DFT results

## clean Ru(0001) surface, surface Ru atom (bonded to 9 Ru, and to N of the adsorbate; 0.1 Å above the adsorbate-free surface's top heavy atom) beside reacted SiH2(NEt2)2 (split into C8H20N2Si (on Ru) and 2 × H (on Ru)), surface coverage 0.63 nm⁻²
r2SCAN on r2SCAN+rVV10 geometries results
remark: other products may be lower
Q$_{Bader}$ of Ru (ground state): 0.11 e
net Bader charge of the core-ionized ruthenium atom, core-hole charge included: -0.18 e

## interstitial O at the Σ23 (5 $\bar{1}$4 3)/($\bar{5}$ $\bar{1}$3 6) asymmetric GB of bcc Mo, θ = 40.5°, site at rank 17 of 86 in descending stability according to a machine-learned interatomic potential, solute atoms per area 0.66 nm⁻²
DFT-PBEsol results
remark: not checked against measurements
solute energy relative to that at its most favourable site in bulk Mo (negative values indicate a segregation tendency): -2.08 eV

## hydrogen-terminated Si(001)-2×1 surface with SB steps in the rebonded configuration, reaction PH3(g) + H* → PH2* + H2(g) (exchange with a surface group; the two bonds swap partners) at a surface Si atom that is rebonded to a step, slab model with a 4.73 nm² lateral cell
rev-vdW-DF2//r2SCAN+rVV10 results
remark: not checked against measurements
adsorption energy before reaction (negative if bound): -0.25 eV
E(separated products) − E(separated reactants): -0.30 eV
energy of the adsorbed products relative to the separated reactants, before desorption: -0.36 eV
desorption energy of the gaseous product: 0.06 eV

## aqueous-phase scission of the Si-O linkage by H$_{2}$PO$_{4}$⁻ in the Si(CH$_{3}$)(OH)$_{2}$-OSiH$_{3}$ cluster representing an organosilicate low-κ dielectric, microsolvated by 3 extra waters, 1 mol/L etchant, associative route
ωB97M-V/SMD//B3LYP-D4 results
remark: this method missed its lab check
ΔG‡(25 °C, largest rise from reactants or any earlier minimum): 72.9 kJ/mol
log10(k$_{Eyring}$/s⁻¹) per bond at 25 °C with 1 mol/L etchant: 0.0
base-10 logarithm of the second-order rate constant per bond in L/(mol·s) from the Eyring equation at 25 °C and infinite dilution: 0.0

## P42/nmc tetragonal HfO$_{2}$, Cr on 18.8% of cation sites, compensating O vacancies on 4.69% of O sites, relaxed lattice parameters and positions (zero stress), one Hf$_{26}$Cr$_{6}$O$_{61}$ SQS, no configurational averaging
DFT-r2SCAN results
remark: the same calculation in r2SCAN+rVV10 missed its lab check; the tetragonal cell is distorted, and is tetragonal only on average
mean static dielectric constant at fixed strain: 24.1
smallest principal component of the clamped static dielectric tensor: 18.8
intermediate principal clamped static permittivity ε^S: 26.1
ε$_{max}$^S (static, largest principal value): 27.5

## amorphous oxide with a metal composition of In:Ga:Zn = 3:1:2, Zn atom (bonded to 4 O; 3.41 Å from the defect) at an O vacancy holding one H (charge +1; as H on metal; the missing O was bonded to 2 In and 2 Zn; nearest metals Zn at 1.9 Å, In at 2.1 Å, In at 2.9 Å, Zn at 3.1 Å and Ga at 3.1 Å)
DFT-r2SCAN results
remark: not checked against measurements; a learned potential made the glass; without the cell's charged background, about 0.2 eV higher per unit of positive charge; with the core hole its sign may differ
initial-state Zn 1s core-level binding energy shift relative to the Zn average in the defect-free film: -0.27 eV
initial-state ΔBE(Zn 1s) vs. the same atom without the defect: -0.03 eV

## BaPtSi$_{3}$ (I4mm), r2SCAN-optimized geometry
r2SCAN+SOC + Boltzmann transport with a constant relaxation time results
remark: the same calculation in r2SCAN missed its lab check on Hall coefficients for a constant mean free path
ordinary R$_{H}$ at 295 K (H ∥ a, low-field limit, negative if electron-like): 1.89 ×10⁻¹⁰ m³/C
R$_{H}$ (ordinary, B → 0, B ∥ c, T = 295 K, negative if electron-like): 4.73 ×10⁻¹⁰ m³/C
direction-averaged ordinary low-field Hall coefficient R$_{H}$ at 295 K (negative for electrons): 2.84 ×10⁻¹⁰ m³/C

## pseudomorphic Pd/Ti(0001)
rev-vdW-DF2 results
remark: the same calculation in r2SCAN+rVV10 missed its lab check on wetting; the slab's magnetism may be an artefact
differential formation energy per atom of monolayer 1, unstrained bulk metal reference (wetting if negative): -1.25 eV
film growth energy per atom for monolayer 2, referenced to the relaxed bulk metal: 0.29 eV
film growth energy per atom for monolayer 3, referenced to the relaxed bulk metal: 0.12 eV
first-monolayer wetting energy per unit area relative to the bulk metal (negative = wetting): -2.71 J m-2
energy released per atom on forming the first monolayer from free gas-phase atoms (positive if exothermic): 5.27 eV
E$_{buried}$ − E$_{overlayer}$ per film atom, for the first monolayer under the top substrate layer: 0.55 eV

## AlI3 adsorbed on Al-terminated Al3Ta(110)
RPBE//rev-vdW-DF2 results
remark: the same calculation in rev-vdW-DF2 missed its lab check on binding energies
harmonic free energy of adsorption at 10 Pa and 200 °C: -0.23 eV
harmonic free energy of adsorption at 10 Pa and 300 °C: 0.04 eV
harmonic free energy of adsorption at 10 Pa and 400 °C: 0.30 eV

## Y$_{3}$Ru (Pnma), relaxed using the r2SCAN functional, c the shortest axis and b the longest
DFT-HSE06 results
resistivity–mean free path product for transport along a, constant-λ approximation: 50.1 ×10⁻¹⁶ Ω m²
ρ₀λ product along b (constant mean free path approximation): 31.1 ×10⁻¹⁶ Ω m²
product of bulk resistivity and electron mean free path for current along c, with constant mean free path: 33.8 ×10⁻¹⁶ Ω m²
resistivity-mean free path product ρλ in the constant-λ approximation (from the orientationally averaged conductivity): 36.7 ×10⁻¹⁶ Ω m²

## substrate-free ZrO$_{2}$ film with a thickness of 3 cation layers, cut parallel to the (010) plane of the polar Pca21 crystal, polar axis along c, clean surfaces
r2SCAN+rVV10 results
remark: not checked against measurements; it may have no barrier to the lower form; only metastable
mean bond length of oxygen with 2 cation neighbours on the face of lower vacuum level E$_{vac}$: 1.99 angstrom
average Bader charge of O bonded to 2 cations at the surface with the lower vacuum level: -1.23 e
mean bond length of oxygen with 4 cation neighbours on the face of lower vacuum level E$_{vac}$: 2.25 angstrom
average Bader charge of O bonded to 4 cations at the surface with the lower vacuum level: -1.37 e

## Ni2Ge (Pnma), r2SCAN structure, axes b < a < c
r2SCAN+SOC results
Sharvin conductance per unit area through the (001) plane: 0.553 ×10¹⁵ S/m²
Sharvin conductance per unit area through the (100) plane: 0.634 ×10¹⁵ S/m²
Sharvin conductance per unit area through the (010) plane: 0.602 ×10¹⁵ S/m²
Sharvin conductance per unit area through the (110) plane: 0.633 ×10¹⁵ S/m²
Sharvin conductance per unit area through the (101) plane: 0.624 ×10¹⁵ S/m²
Sharvin conductance per unit area through the (011) plane: 0.599 ×10¹⁵ S/m²

## adlayer of IrCp on Al/Ir-terminated IrAl(110), slab area 1.02 × 10⁻¹⁴ cm² per cell
rev-vdW-DF2 results
work function for an areal density of 3.9 adsorbates per nm²: 3.59 eV
Δq$_{Bader}$ per adsorbate (mean, negative for electron gain) at 3.9 nm⁻²: -0.58 e

## amorphous Ga-Zn-O with Ga:Zn = 2:1, Ga atom (bonded to 4 O; 3.26 Å from the defect) at an O vacancy (charge +2; the missing O was bonded to 1 Ga and 2 Zn; nearest metals Ga at 1.9 Å, Zn at 2.9 Å, Ga at 2.9 Å, Zn at 3.0 Å and Zn at 3.1 Å)
HSE06 on r2SCAN geometries results
remark: such values missed their lab check; a learned potential made the glass; the sign means little, as η is near 1
C_Q(⁷¹Ga): -18.4 MHz

## non-crystalline InGaZnO$_{4}$, O atom (bonded to 2 In and 1 Ga; 3.57 Å from the defect) at interstitial H (charge -1; as H on metal; nearest metals Zn at 1.6 Å, Ga at 1.8 Å, Ga at 2.7 Å, In at 3.1 Å and Ga at 3.3 Å)
DFT-r2SCAN results
remark: such values missed their lab check; a learned potential made the glass; usually not the lowest form at this charge
C_Q(¹⁷O): 4.55 MHz
quadrupolar asymmetry: 0.18

## formation of the MoO$_{2}$Cl⁺/I⁻ ion pair in electron collisions with free MoO$_{2}$ClI molecules
r2SCAN-D4//ωB97X-D3(BJ) results
remark: not checked against measurements
reaction threshold energy from thermochemistry at 0 K: 9.24 eV